freestanding nanosheet of polar Pmn2_1-phase HfO₂ with (101) faces and 6 cation layers, indexed using lattice constants 3.4 × 5.1 × 3.8 Å, F⁻ addition at the (+) surface and O-to-F exchange at the (−) surface, 1 of each per lateral cell of 26 Å² by LDA on r²SCAN+rVV10 geometries (remark: not checked against measurements; includes the effect of the field from its faces' net charge; it may have no barrier to the lower form; only metastable) => excess energy per surface area (mean of both faces, relative to the crystal and free HF and H2O at 0 K) 1.319 J/m², energy relative to the bulk monoclinic (P21/c) phase and free HF and H2O at 0 K 459.6 meV per cation
slab model of the orthorhombic Pca21 ZrO₂ (011) surface (free-standing, 8 cation layers), P along c, 2 F⁻ adsorbed on the P+ surface and 2 F substituting for O on the P− surface per 38 Å² by HSE06 on r²SCAN+rVV10 geometries (remark: not checked against measurements; includes the effect of the field from its faces' net charge; it may have no barrier to the lower form; only metastable) => excess energy per surface area (mean of both faces, relative to the crystal and free HF and H2O at 0 K) 0.598 J/m², energy relative to the bulk monoclinic (P21/c) phase and free HF and H2O at 0 K 239.3 meV per cation
slab model of the orthorhombic Pca21 Hf₀.₅Zr₀.₅O₂ (011) surface (free-standing, 8 cation layers), polar axis: c, ordering: alternate Hf and Zr planes, adsorbate loading per face: 1 HCl per 37 Å² by PBEsol on r²SCAN+rVV10 geometries (remark: not checked against measurements; includes the effect of the field from its faces' net charge; it may have no barrier to the lower form; only metastable) => excess energy per surface area (mean of both faces, relative to the crystal and free HCl at 0 K) 0.800 J/m², energy relative to the bulk monoclinic (P21/c) phase and free HCl at 0 K 289.1 meV per cation